hydroxylated monoclinic HfO2(001), with 7.6 bridging OH per nm², band of the bend of OH bonded to two Hf (mixed with the Hf-O stretch of OH bonded to two Hf; the 3rd highest in wavenumber of 3 such; one mode per cell) at the reacting site after the step O-H* + O-MoO2Cl* → (O)2MoO2* + HCl (earlier: MoO2Cl2 binds at O-H and loses Cl as HCl), 1.1 nm² cell; r2SCAN+rVV10 (remark: such values missed their lab check in r2SCAN+rVV10; the product may have lower forms; less sure, as it couples to atoms that were held); harmonic normal-mode frequency 496 cm^-1
aqueous Ge–Ge bond scission in the Ge model cluster Ge(OH)2F–GeH3 by HF, 1 M etchant, 3 more waters treated explicitly, associative channel; LC-ωPBE-D3(BJ)/SMD//B3LYP-D4 (remark: this method missed its lab check; ωB97M-V's barriers for Ge and SiGe are far above those from measured etch rates); overall free-energy barrier ΔG‡ (25 °C, largest climb from the reactants or any earlier minimum) 190.1 kJ/mol; lg(k/s⁻¹) per bond from Eyring theory at 25 °C and c(etchant) = 1 mol/L -20.5
amorphous InGaZnO4 surface at a coverage of 6.9 OH per nm², In atom (bonded to 3 N, and to O of the surface) of intact adsorbed In(NMe2)3, surface coverage 0.86 nm⁻²; HSE06 ΔSCF on r2SCAN+rVV10 geometries (remark: its lab check passed, but had no case like this; one small patch, and a learned potential made the glass; the surface is metastable, as it has a lower form; its calibration, in a metal, may not carry over); EB(In 3d5/2) (adsorbate-free surface E_vac = 0, calibrated to one experimental line) 450.28 eV
intermediate of the gas-phase ligand exchange Mo((CH3)3CN)2(N(CH3)2)2 + BH3 → MoH((CH3)3CN)2(N(CH3)2) + BH2N(CH3)2, spin singlet, original and newly formed bonds coexisting; r2SCAN-D4//ωB97X-D3(BJ) (remark: not checked against measurements); enthalpy relative to the separated reactants at 298 K -169.7 kJ/mol
regular Si-O bond near the interface of orthorhombic HfO2(100) on amorphous SiO2, 0.6 Å into the amorphous SiO2 from interface 1, total charge 0, reaction: among the atoms of Si-O + H2O, a step that breaks Hf-O, Hf-O and O-H and forms Hf-O and O-H; DFT-r2SCAN (remark: one path at one site in one model; not checked against measurements); initial-state energy on the reaction path, measured from the bare neutral site and isolated H2O -1.08 eV; energy change from the isolated neutral site and gaseous H2O to the final state 0.43 eV
amorphous 5:1:3 indium-gallium-zinc oxide, quenched sample no. 5, free of defects; LAK ΔSCF on r2SCAN geometries (remark: such values missed their lab check; a learned potential made the glass); shift in the average binding-energy separation (O 1s minus In 3d) with respect to crystalline In2O3 0.01 eV; change in the average O 1s − Ga 2p binding energy difference relative to crystalline β-Ga2O3 -0.29 eV; shift in the average binding-energy separation (O 1s minus Zn 2p) with respect to crystalline ZnO -0.37 eV
α-cristobalite SiO2(101) slab with 4.9 single Si–OH groups per square nanometer of surface, reaction O-Al(NMe2)2* + H2O → O-Al(NMe2)(OH)* + HNMe2 (co-reactant's ligand exchange; following O-H* + Al(NMe2)3 → O-Al(NMe2)2* + HNMe2; the grafted Al is bonded to one O and one OH of the surface), simulation box cross-sectional area: 1.63 nm2; HSE06-D3(BJ)//r2SCAN+rVV10; computed thin-slab band gap including surface states before the reaction 5.01 eV; slab HOMO energy vs. vacuum before reaction -6.07 eV; energy of the slab's lowest unoccupied state relative to the vacuum level before reaction -1.06 eV; computed electronic gap of the thin slab model with its surface states in the TS structure 5.03 eV
ZnO(10-10) (wurtzite), hydroxylated, with 3.0 terminal OH/nm², 3.0 bridging OH/nm² and 3.0 H2O/nm², adsorbed product of the step O-H* + InMe3 → O-InMe2* + CH4, surface coverage 0.75 nm⁻²; r2SCAN on r2SCAN+rVV10 geometries (remark: the product may have lower forms); adsorbate-induced vacuum level shift relative to the adsorbate-free surface -0.14 eV
amorphous ternary oxide containing gallium and zinc in a mole ratio of 1 to 1, 21 O atoms (those within 4 Å of the defect) at an O vacancy with one H 3.9 Å away (charge -1; as H on metal; the missing O was bonded to 3 Ga; the metals nearest to the vacant site are Ga at 1.3 Å, Ga at 1.5 Å, Zn at 1.8 Å, Zn at 3.2 Å and Zn at 3.3 Å); DFT-r2SCAN (remark: not checked against measurements; a learned potential made the glass; metals trap two of the electrons; without the cell's charged background, about 0.2 eV higher per unit of positive charge); mean O 1s binding energy shift in the initial-state approximation, relative to the same atoms without the defect -0.16 eV
amorphous ternary oxide containing indium and zinc in a mole ratio of 1 to 3, Zn atom (bonded to 4 O at 1.92 to 2.01 Å), quenched sample no. 7, free of defects; DFT-r2SCAN (remark: such values missed their lab check; a learned potential made the glass); ⁶⁷Zn quadrupole coupling constant (C_Q) 14.4 MHz; electric field gradient asymmetry parameter 0.88
F diffusion in the Σ9 symmetric tilt grain boundary of fcc Ir with (114) boundary plane and [1-10] tilt axis; RPBE (remark: the same calculation in r2SCAN missed its lab check); F_Ir–V_Ir pair migration barrier along [1-10] 1.52 eV; F_Ir–V_Ir pair migration barrier along [22-1] 2.84 eV; diffusion barrier of interstitial F along [1-10] 0.24 eV; diffusion barrier of interstitial F along [22-1] 2.80 eV
ordered In0.25Al0.75P [P-43m, cubic], substitutional Mo on the Al site (Mo_Al), ordered phase of the alloy; DFT-r2SCAN (remark: this charge state isn't settled); net atomic charge of Mo from Bader analysis, defect charge state 0 1.01 e; net atomic charge of Mo from Bader analysis, defect charge state -1 0.80 e
rutile SnO2, substitutional Mo on the Sn site (Mo_Sn), lowest-energy structure taken separately for each charge; DFT-HSE06 (remark: not checked against measurements); relaxation volume in charge state 0 -1.9 Å3
a shorted capacitor of wurtzite AlN (0001) between O-ended RuO2(101) electrodes, 8 cation planes thick, rutile RuO2 strained to fit the film, single domain, polarized from bottom to top, with one N vacancy in the outermost layer at the top interface, one per 50 Å², neutral cell, planes counted from the interface that the polarization points away from; r2SCAN+rVV10 (remark: not checked against measurements; an electrode reconstructed); layer-averaged cation Bader charge (cation layer 1) 2.42 e; layer-averaged cation Bader charge (cation layer 2) 2.40 e; layer-averaged cation Bader charge (cation layer 3) 2.40 e; layer-averaged cation Bader charge (cation layer 4) 2.40 e; layer-averaged cation Bader charge (cation layer 5) 2.40 e; layer-averaged cation Bader charge (cation layer 6) 2.40 e
elementary step WF6* + H* → WF5* + HF* on W(110); harmonic transition-state theory on r2SCAN+rVV10//rev-vdW-DF2 (remark: the same calculation in rev-vdW-DF2 missed its lab check on barriers; an adsorbed state has a lower form, perhaps behind a barrier; only an estimate, as no saddle converged; further bonds break past the saddle); lg(kf/s⁻¹) at 200 °C, site-normalised, unit coverages 3.8; lg(kf/s⁻¹) at 300 °C, site-normalised, unit coverages 5.4; lg(kf/s⁻¹) at 400 °C, site-normalised, unit coverages 6.5
w-AlN, substitutional Zr on the Al site neighboring substitutional Ge on the Al site (Zr_Al–Ge_Al), charge -1, spin 1/2, about Cs symmetry, nucleus: Zr with 4 N at 2.01 to 2.28 Å and 1 Ge at 2.60 Å, part of the defect and with the most spin; DD-PBE0 on HSE06 geometries (remark: hardly checked against measurements for such a metal; the orbital term is left out, and may be large; the isotropic part lacks core polarization); b(⁹¹Zr) (axial hf coupling, A∥ = a + 2b) 13.6 MHz
a-Al2O3/a-SiO2 stack, Al atom (bonded to 3 O at 1.80 Å; 1.8 Å from the defect's centre; 2.2 Å into the amorphous Al2O3 from the interface) at an O vacancy (charge +1; spin moment 1 μB; 2.6 Å into the amorphous Al2O3 from the interface) in a stack; r2SCAN ΔSCF on HSE06 geometries (remark: atoms' shifts narrowly missed their lab check; one small model of the interface; the mean of any spin-split line; the frozen core made Al's shifts 12% off in test molecules; not converged with the cell's size); Al 2p BE shift vs. the same atom without the defect 0.10 eV
MgO [Fm-3m, cubic], substitutional Li on the Mg site neighboring substitutional F on the O site (Li_Mg–F_O), lowest-energy structure taken separately for each charge; DFT-r2SCAN (remark: not checked against measurements); relaxation volume in charge state 0 0.1 Å3; (dE_f/dε_∥)_min over orientations, (001) biaxial strain, tension positive, q = 0 -9 meV/%; upper bound over defect orientations of the formation energy change per unit tensile biaxial strain in the (001) plane, defect charge 0 3 meV/%; minimum ∂E_form/∂ε over orientations, uniaxial tension along [110] with lateral relaxation, charge state 0 -4 meV/%; maximum ∂E_form/∂ε over orientations, uniaxial tension along [110] with lateral relaxation, charge state 0 1 meV/%
additional C atom in a-Al60Ti40, in one cell, at the most stable site, with nearby atoms Ti 2.00, Ti 2.03, Al 2.14, Ti 2.15, Ti 2.18, Ti 2.25 Å away, without zero-point energy; RPBE on rescaled r2SCAN geometries (remark: not checked against measurements; a learned potential made the glass); solution energy at the most stable site per atom, relative to diamond -0.96 eV
Cu [Fm-3m], Co-N pair (Co on Cu's site and interstitial N), 108-site supercell; RPBE on rescaled r2SCAN geometries (remark: not checked against measurements; the functionals find different magnetic states); binding energy of the lowest-energy configuration found (positive = attractive) 0.655 eV
c-In2O3, substitutional Os on the In site (Os_In), 6-fold O-coordinated In site, mean distance 2.18 Å, total magnetic moment 3 μB for q = +2 and 2 μB for q = +1; HSE06 + one-dimensional multiphonon theory (remark: near or past the s-wave limit, so it only shows fast capture; depends on where the coupling is taken; such values missed their lab check badly, and real capture can be far faster); σn(T = 300 K) for direct multiphonon capture of an electron at a defect of charge +2 8.7e-14 cm²; σn(T = 150 K) for direct multiphonon capture of an electron at a defect of charge +2 1.7e-13 cm²; electron capture coefficient Cn at 300 K by direct multiphonon capture, initial charge state +2 2.2e-06 cm³/s; thermal activation energy of σn near 300 K, electron capture at q = +2 -0.02 eV
4H-SiC [P6_3mc, hexagonal], substitutional Ca on the Si site (Ca_Si), 4H polytype, charge 0, spin 1, on the quasi-cubic site of Si, about Cs symmetry, nucleus: C with 4 Si at 1.87 to 1.90 Å, 2.78 Å from the atom with the most spin, mean of 2 alike; DFT-HSE06; A_iso(¹³C) 9.21 MHz; anisotropic ¹³C HFC A_aniso (A∥ = A_iso + 2A_aniso) 2.88 MHz; net spin within the atom's Voronoi cell 0.051 electrons; s-orbital spin population in the atom's PAW sphere 0.004 electrons; integrated p spin density inside the atomic PAW sphere 0.029 electrons
CH3N(CH3)CH2C(CH3)O adsorbed on Al-terminated NiAl(100); detailed balance with unit sticking on r2SCAN+rVV10//rev-vdW-DF2 (remark: the same calculation in rev-vdW-DF2 missed its lab check on binding energies); log10(k_des/s⁻¹) at 200 °C -17.5; log10(k_des/s⁻¹) at 300 °C -10.9; log10(k_des/s⁻¹) at 400 °C -6.3
O diffusion along the coincidence interface of Ru(0001) with Ta-terminated WC-type TaN(0001), matched at 16:13 surface cells, rotated by 13.9°, TaN strained by 2.2% and 2.2%; DFT-r2SCAN (remark: this method missed its lab check; an idealized interface); activation enthalpy of diffusion in the [2-1-10] direction, including any defect formation enthalpy 2.16 eV; activation enthalpy of diffusion in the [01-10] direction, including any defect formation enthalpy 2.16 eV; activation energy in the easiest direction minus the bulk value 1.03 eV; Ea,gb(min) − Ea,bulk + ΔE_seg -2.87 eV